According to DFT (PBEsol), Bi2Sb4O8Te (P-1) has a Debye temperature ΘD from the average sound velocity of 202.0 K. At the DFT (PBEsol) level, YAl3O6 (R-3) shows a Debye temperature ΘD from the average sound velocity of 750.0 K. According to DFT (PBEsol), strontium trisulfide (P-42_1m) has a Debye temperature ΘD from the average sound velocity of 342.5 K. According to DFT (PBEsol), BeGeN2 (I-42d) has a Debye temperature ΘD from the average sound velocity of 850.9 K. At the DFT (PBEsol) level, Ir2O3 (R-3c) shows a Debye temperature ΘD from the average sound velocity of 401.6 K. According to DFT (PBEsol), Ba2SrBr6 (P-62m) has a Debye temperature ΘD from the average sound velocity of 182.2 K. At the DFT (PBEsol) level, LaHfAs2 (R-3m) shows a Debye temperature ΘD from the average sound velocity of 300.5 K. At the N12 level, scandium oxysulfide (P-3m1) shows a Debye temperature ΘD from the average sound velocity of 626.0 K. According to DFT (PBEsol), BaPdAu2 (R-3m) has a Debye temperature ΘD from the average sound velocity of 168.4 K. According to DFT (r2SCAN), Ge2N2O (Cmc2_1) has a Debye temperature ΘD from the average sound velocity of 518.5 K. At the hybrid DFT (HSE06) level, Cd2Zn (C2/m) shows a Debye temperature ΘD from the average sound velocity of 133.4 K. At the DFT (PBEsol) level, AgY2AsTe2 (I-4m2) shows a Debye temperature ΘD from the average sound velocity of 95.71 K. According to DFT (PBEsol), K2AlGaTe4 (I-42m) has a Debye temperature ΘD from the average sound velocity of 178.0 K. According to DFT (PBEsol), Ba2MgS2Br2 (I4/mmm) has a Debye temperature ΘD from the average sound velocity of 226.8 K. At the DFT (PBEsol) level, CoNiCd2 (P4/mmm) shows a Debye temperature ΘD from the average sound velocity of 322.8 K. According to DFT (PBEsol), LiLaAg2 (R-3m) has a Debye temperature ΘD from the average sound velocity of 209.8 K. According to DFT (PBEsol), TaNiAl2 (P4/mmm) has a Debye temperature ΘD from the average sound velocity of 435.2 K. At the DFT (r2SCAN) level, FeB-type titanium monosilicide shows a Debye temperature ΘD from the average sound velocity of 667.4 K. At the PET-MAD-S 1.6 (machine-learned potential) level, BeGePAs (I212121) shows a Debye temperature ΘD from the average sound velocity of 456.4 K. According to hybrid DFT (HSE06), HfNbNiSi3 (Amm2) has a Debye temperature ΘD from the average sound velocity of 427.6 K. According to DFT (r2SCAN), PtAg (P-6m2) has a Debye temperature ΘD from the average sound velocity of 258.3 K. At the DFT (PBEsol) level, Ba2Se3S (P1) shows a Debye temperature ΘD from the average sound velocity of 155.8 K. At the DFT (PBEsol) level, LaYGaIn (F-43m) shows a Debye temperature ΘD from the average sound velocity of 238.1 K. When AgInSe2 (chalcopyrite, I-42d) is measured, the Debye temperature is 138 K (single crystal). At the PET-OMat-S (machine-learned potential) level, AgInSe2 (P3m1) shows a Debye temperature ΘD from the average sound velocity of 160.9 K.